compound	symmetry	system	theory	result
double perovskite Ba2NiO6W	-	temperature: 300	r²SCAN+U	four-phonon contribution to the total scattering rate of heat-carrying phonons at room temperature (BTE, r2SCAN+U) 6.8 %; MFP above which phonons contribute half of κL at room temperature from the Boltzmann transport equation with r²SCAN+U 26.8 nm
tetragonal BeCdSe2	I-42d	-	AMSET without the carriers' screening of phonons (r²SCAN's bands fitted to HSE06's, with spin-orbit coupling)	AMSET-calculated hole mobility μh at 600 K 12 cm2/V·s; peak thermoelectric power factor (PF) for holes calculated with AMSET at 600 K 9.3 μW/(cm K²); S (AMSET, p = 10¹⁹ cm⁻³, T = 600 K) 408 μV/K; figure of merit zT at 600 K and optimal hole doping, using an assumed value of κl 0.39; second-best-axis μp at 600 K computed with AMSET 12 cm2/V·s; hole POP scattering rate at 600 K (undoped crystal) 184.9 per ps
Zr5ZnSn3	P63/mcm	(0001) surface	r2SCAN	specific surface energy 1.6 J/m^2
trigonal NO2Ti6	P-31m	-	r2SCAN	crystallographic density Dx 5.08 g/cm^3; energy relative to the most stable decomposition products 23 meV atom⁻¹; atomisation energy per atom 6.07 eV/atom; electronic DOS g(EF) 0.67 per eV per atom